| Crystal | Space group | Case | Functional | Remark | Phonon heat conductivity at a temperature of 200 K [W/mK] | Phonon heat conductivity at a temperature of 400 K [W/mK] | Phonon heat conductivity at a temperature of 600 K [W/mK] |
|---|---|---|---|---|---|---|---|
| IGZO | R3m, No. 160 | Ge atom occupying an In lattice site, ordered model, charge +1, no free-carrier scattering, 1e20 defects/cm³, averaged over directions | HSE06 (partly with r²SCAN force constants) + T-matrix and Boltzmann transport | the same calculation in r2SCAN missed its lab check on dopants that give free carriers; the defect's scattering is probably a little low; the real, disordered material conducts heat much less well | 39.7 | 16.8 | 10.6 |
| c-boron monophosphide | - | Cl atom occupying a P lattice site, charge +2, no free-carrier scattering, 1e20 defects/cm³ | HSE06 (partly with r²SCAN force constants) + T-matrix and Boltzmann transport | the same calculation in r2SCAN missed its lab check on dopants that give free carriers; from a small supercell, whose images affect the defect strongly | 291 | 144 | 103 |
| α-aluminum(III) oxide | - | interstitial Ni, charge +2, 2 unpaired electrons, no free-carrier scattering, 1e20 defects/cm³, averaged over directions | r²SCAN + T-matrix and Boltzmann transport | this method missed its lab check on dopants that give free carriers; the defect's scattering is probably a little low; leaves out scattering by the defect's spin or reorientation | 51.7 | 22.4 | 15.2 |
| cubic diindium trioxide | - | H atom occupying an O lattice site, charge +1, no free-carrier scattering, 1e20 defects/cm³ | PBEsol (partly with r²SCAN force constants) + T-matrix and Boltzmann transport | the same calculation in r2SCAN missed its lab check on dopants that give free carriers; the defect's scattering is probably a little low; rough, as an atom is too loosely held to be harmonic | 14.9 | 7.62 | 5.37 |
| aluminium nitride | - | interstitial As, charge -1, no free-carrier scattering, 1e20 defects/cm³, averaged over directions | PBEsol (partly with r²SCAN force constants) + T-matrix and Boltzmann transport | the same calculation in r2SCAN missed its lab check on dopants that give free carriers; the defect's scattering is probably a little low; rough, as an atom is too loosely held to be harmonic | 72.3 | 56.9 | 46.3 |
| corundum-type gallium sesquioxide | - | Sb atom occupying a Ga lattice site, neutral, 1e20 defects/cm³, averaged over directions | r²SCAN + T-matrix and Boltzmann transport | this method missed its lab check | 22.1 | 10.5 | 7.02 |
| MgO | Fm-3m | Gd on Mg's site, charge +1, no free-carrier scattering, 1e20 defects/cm³ | HSE06 (partly with r²SCAN force constants) + T-matrix and Boltzmann transport | the same calculation in r2SCAN missed its lab check on dopants that give free carriers; the defect's scattering is probably a little low | 49.3 | 28.6 | 19.5 |
| cubic diamond (carbon) | - | interstitial Si, neutral, 2 unpaired electrons, 1e20 defects/cm³ | r²SCAN + T-matrix and Boltzmann transport | this method missed its lab check; leaves out scattering by the defect's spin or reorientation | 1010 | 428 | 361 |